crystal & system & theory & remark & result \\
\hline
CH3CH2CH3 adsorbed on Ni/Si-terminated NiSi(010) (axes b < a < c) & - & r²SCAN+rVV10//rev-vdW-DF2 & the same calculation in rev-vdW-DF2 missed its lab check & surface binding energy of the adsorbate, E$_{b}$ (negative if bound) -0.36 eV; ΔE$_{f}$ [CH$_{4}$(g)/H$_{2}$(g) reference] 1.15 eV \\
Al(CH$_{3}$)$_{2}$F adsorbed on the Al/Ir-terminated IrAl(110) surface & - & r²SCAN+rVV10//rev-vdW-DF2 & the same calculation in rev-vdW-DF2 missed its lab check & surface binding energy of the adsorbate, E$_{b}$ (negative if bound) -2.40 eV; formation energy w.r.t. Al(s) + CH$_{4}$(g) + HF(g) + H$_{2}$(g) -2.40 eV \\
HF adsorbed on hydroxylated α-Al2O3(0001), with 5.1 terminal OH and 5.1 bridging OH per nm² & coverage 0.73 per nm², intact & r²SCAN+rVV10 & not checked against measurements; at best metastable, as a reacted form is lower in r2SCAN+rVV10 & adsorption energy, negative when adsorption is favourable -0.92 eV \\
HCl on Ru(0001) & - & r²SCAN+rVV10//rev-vdW-DF2 & the same calculation in rev-vdW-DF2 missed its lab check; some starts fell apart, so it may be short-lived & surface binding energy of the adsorbate, E$_{b}$ (negative if bound) -0.47 eV \\
AlMe3 adsorbed on β-Si3N4(0001) with 6.0 NH2 and 6.0 NH per nm² & molecularly adsorbed at 0.67 per nm² & ωB97M-V//r²SCAN+rVV10 & not checked against measurements; counts from the monomer, though the vapour can be largely dimers & adsorption energy, negative when adsorption is favourable -1.45 eV \\
CH$_{2}$CCH$_{2}$ on Mo(321) & - & r²SCAN+rVV10//rev-vdW-DF2 & the same calculation in rev-vdW-DF2 missed its lab check & surface binding energy of the adsorbate, E$_{b}$ (negative if bound) -3.38 eV; ΔE$_{f}$ [CH$_{4}$(g)/H$_{2}$(g) reference] 1.82 eV \\
benzene adsorbed on α-cristobalite SiO2(101) with 2.4 OSiMe3 and 2.4 OH per nm² & molecularly adsorbed at 0.61 per nm² & r²SCAN+rVV10 & not checked against measurements; one of several forms of this termination & adsorption energy, negative when adsorption is favourable -0.49 eV \\
MoO$_{2}$Cl$_{2}$/β-Ga$_{2}$O$_{3}$(010) (clean surface) & molecularly adsorbed at 0.73 per nm² & RPBE-D3//r²SCAN+rVV10 & not checked against measurements; the surface is metastable, as it has a lower form; at best metastable, as a reacted form is lower in r2SCAN+rVV10 & adsorption energy, negative when adsorption is favourable -2.39 eV \\
CH$_{3}$NCH$_{2}$ on Si-terminated h-MoSi$_{2}$(10$\bar{1}$1) & - & RPBE//rev-vdW-DF2 & the same calculation in rev-vdW-DF2 missed its lab check & surface binding energy of the adsorbate, E$_{b}$ (negative if bound) -0.94 eV; formation energy referenced to gas-phase CH$_{4}$, NH$_{3}$ and H$_{2}$ 2.38 eV \\
SiH2(NHtBu)2 adsorbed on Si(100)-(2×1), with one H on each dimer atom & molecularly adsorbed at 0.42 per nm² & RPBE-D3//r²SCAN+rVV10 & not checked against measurements & adsorption energy, negative when adsorption is favourable -0.48 eV \\
Al(CH$_{3}$CH(CH$_{3}$)O)(C$_{2}$H$_{5}$)$_{2}$ adsorbed on the aluminum-terminated (110) surface of γ-phase TiAl & - & optB88-vdW//rev-vdW-DF2 & the same calculation in rev-vdW-DF2 missed its lab check; some starts fell apart, so it may be short-lived & surface binding energy of the adsorbate, E$_{b}$ (negative if bound) -2.10 eV; formation energy w.r.t. Al(s) + CH$_{4}$(g) + H$_{2}$O(g) + H$_{2}$(g) 1.83 eV \\
HF* on Al-terminated θ-CuAl$_{2}$(001) & - & optB88-vdW//rev-vdW-DF2 & the same calculation in rev-vdW-DF2 missed its lab check; some starts fell apart, so it may be short-lived & surface binding energy of the adsorbate, E$_{b}$ (negative if bound) -0.20 eV \\
SiCl3CH3 adsorbed on Ni(111) & - & RPBE//rev-vdW-DF2 & the same calculation in rev-vdW-DF2 missed its lab check & surface binding energy of the adsorbate, E$_{b}$ (negative if bound) 0.37 eV; E$_{form}$ using CH$_{4}$, SiH$_{4}$, HCl and H$_{2}$ gases as references -1.59 eV \\
SiH3F adsorbed on Si-terminated C54-TiSi2(111) & - & rev-vdW-DF2 & this method missed its lab check; some starts fell apart, so it may be short-lived & surface binding energy of the adsorbate, E$_{b}$ (negative if bound) -0.45 eV; formation energy referenced to gas-phase HF, SiH$_{4}$ and H$_{2}$ -1.55 eV \\
adsorbed AsH$_{3}$ on the Si$_{0.5}$Ge$_{0.5}$(100)-2×1 surface with singly H-terminated dimers (one H per dimer atom) & molecularly adsorbed at 0.82 per nm² & RPBE-D3//r²SCAN+rVV10 & not checked against measurements; one random arrangement of the alloy & adsorption energy, negative when adsorption is favourable -0.22 eV \\
CH$_{3}$F on Cu(111) & - & optB88-vdW//rev-vdW-DF2 & the same calculation in rev-vdW-DF2 missed its lab check & surface binding energy of the adsorbate, E$_{b}$ (negative if bound) -0.23 eV; formation energy referenced to gas-phase CH$_{4}$, HF and H$_{2}$ 0.84 eV \\
HexSH adsorbed on hydroxylated monoclinic HfO2(-111), with 2.3 terminal OH and 2.3 bridging OH per nm² & coverage 0.76 per nm², intact & HSE06-D3//r²SCAN+rVV10 & not checked against measurements & adsorption energy, negative when adsorption is favourable -1.55 eV \\
Cl* on Rh(111) with 6.0 pre-adsorbed Cl* per nm² & periodic surface cell of 1.01 square nanometres & r²SCAN+rVV10//rev-vdW-DF2 & the same calculation in rev-vdW-DF2 missed its lab check on clean surfaces; the slab's lower magnetic state isn't used & surface binding energy of the adsorbate, E$_{b}$ (negative if bound) -3.13 eV; E$_{ads}$ − E$_{ads}$(clean surface), positive if weaker 0.68 eV \\
O$_{3}$ adsorbed on NH$_{2}$/NH$_{3}$-terminated GaN(0001), 3 NH$_{2}$ and 1 NH$_{3}$ per 4 top Ga atoms & molecularly adsorbed at 0.95 per nm² & RPBE-D3//r²SCAN+rVV10 & not checked against measurements; the slab has an unscreened polarization field; at best metastable, as a reacted form is lower in r2SCAN+rVV10 & adsorption energy, negative when adsorption is favourable -0.41 eV \\
NO adsorbed on bare amorphous InGaZnO4 & coverage 0.86 per nm², intact & RPBE-D3//r²SCAN+rVV10 & not checked against measurements; one small patch, and a learned potential made the glass; a bond of the surface opens & adsorption energy, negative when adsorption is favourable 0.02 eV \\
NO on Co(0001) & - & RPBE//rev-vdW-DF2 & the same calculation in rev-vdW-DF2 missed its lab check & surface binding energy of the adsorbate, E$_{b}$ (negative if bound) -1.91 eV; formation energy referenced to gas-phase NH$_{3}$, H$_{2}$O and H$_{2}$ 2.18 eV \\
O$_{2}$ on pristine rutile-type TiO$_{2}$(110) & molecularly adsorbed at 0.87 per nm² & r²SCAN+rVV10 & not checked against measurements; depends on the slab's thickness & adsorption energy, negative when adsorption is favourable -0.28 eV \\
TaF$_{5}$ adsorbed on (10$\bar{1}$1)-oriented ε-TaN terminated by nitrogen atoms & - & optB88-vdW//rev-vdW-DF2 & the same calculation in rev-vdW-DF2 missed its lab check; some starts fell apart, so it may be short-lived & surface binding energy of the adsorbate, E$_{b}$ (negative if bound) -3.49 eV; E$_{f}$ [reference phases: Ta(s), HF(g), H$_{2}$(g)] -9.21 eV \\
Ni(Me-amd)2 adsorbed on Ni-terminated δ-Ni2Si(100) (axes b < a < c) & Me-amd: N,N'-dimethylacetamidinate & optB88-vdW//rev-vdW-DF2 & the same calculation in rev-vdW-DF2 missed its lab check & surface binding energy of the adsorbate, E$_{b}$ (negative if bound) -4.39 eV; formation energy w.r.t. Ni(s) + CH$_{4}$(g) + NH$_{3}$(g) + H$_{2}$(g) 5.82 eV \\
ZnEt2 adsorbed on bare GaAs(110) & molecularly adsorbed at 0.74 per nm² & HSE06-D3//r²SCAN+rVV10 & the same calculation in r2SCAN+rVV10 missed its lab check; at best metastable, as a reacted form is lower in r2SCAN+rVV10 & adsorption energy, negative when adsorption is favourable -1.14 eV \\
acetic acid adsorbed on hydroxylated hexagonal La2O3(0001), with 10.0 OH per nm² & molecularly adsorbed at 0.83 per nm² & rev-vdW-DF2//r²SCAN+rVV10 & not checked against measurements; one of several forms of this termination; the surface is metastable, as it has a lower form; at best metastable, as a reacted form is lower in r2SCAN+rVV10; a bond of the surface opens & adsorption energy, negative when adsorption is favourable -0.66 eV \\
Hf(NEtMe)4 adsorbed on bare W(110) & molecularly adsorbed at 0.67 per nm² & r²SCAN+rVV10 & this method missed its lab check & adsorption energy, negative when adsorption is favourable -3.90 eV \\
HCOOH adsorbed on bare α-MoO3(010) & coverage 0.77 per nm², intact & HSE06-D3//r²SCAN+rVV10 & - & adsorption energy, negative when adsorption is favourable -0.37 eV \\
SiCl2F2 adsorbed on Si-terminated NiSi2(111) & - & rev-vdW-DF2 & this method missed its lab check & surface binding energy of the adsorbate, E$_{b}$ (negative if bound) -0.32 eV; E$_{form}$ using HF, SiH$_{4}$, HCl and H$_{2}$ gases as references -4.45 eV \\
H2O2 adsorbed on hydroxylated bixbyite Y2O3(111), with 3.1 bridging OH per nm² & coverage 0.52 per nm², intact & HSE06-D3//r²SCAN+rVV10 & not checked against measurements; at best metastable, as a reacted form is lower in r2SCAN+rVV10; a bond of the surface opens & adsorption energy, negative when adsorption is favourable -1.48 eV \\
HfI$_{4}$ adsorbed on diamond(100)-(2×1) with one H on each dimer atom & molecularly adsorbed at 0.99 per nm² & HSE06-D3//r²SCAN+rVV10 & not checked against measurements & adsorption energy, negative when adsorption is favourable -0.76 eV \\
HCN adsorbed on the Al/Ni-terminated NiAl(110) surface & - & r²SCAN+rVV10//rev-vdW-DF2 & the same calculation in rev-vdW-DF2 missed its lab check & surface binding energy of the adsorbate, E$_{b}$ (negative if bound) -1.52 eV; formation energy referenced to gas-phase CH$_{4}$, NH$_{3}$ and H$_{2}$ 2.06 eV \\